Calculated properties

At the DFT-LDA level, Sc3InYN5 (Imm2) shows a hole eff. mass (directional harmonic avg.) of 0.446 m₀.